Computed values

Calculations on a surface Ti atom (bonded to 5 O and H, and to C of the adsorbate; 0.7 Å below the adsorbate-free surface's top heavy atom) beside intact adsorbed AlEt3 on clean anatase-TiO₂(101) slab (at a coverage of 0.86/nm²) with r2SCAN ΔSCF on r2SCAN+rVV10 geometries (remark: its lab check passed, but had no case like this; its calibration, in a metal, may not carry over; at best metastable, as a reacted form is lower; less sure, as electrons probably drifted into a level that the hole pulls down; less sure for a transition metal in a compound) yield a BE(Ti 2p3/2) relative to E_vac of the surface prior to adsorption (single-line experimental calibration) of 463.07 eV.

With RPBE ΔSCF on r2SCAN+rVV10 geometries, we obtain for a surface Ti atom (bonded to 3 N, and to 2 O of the adsorbate; 0.1 Å above the adsorbate-free surface's top heavy atom) beside reacted RuO4 (split into Ru (on Ti) and 4 × O (on Ti)) on bare TiN(111), ending in Ti (coverage 1.08 per nm²) (remark: its lab check passed, but had no case like this; its calibration, in a metal, may not carry over; other products may be lower) a Ti 2p3/2 BE (vs. EF, one-point calibration to experiment) of 454.84 eV.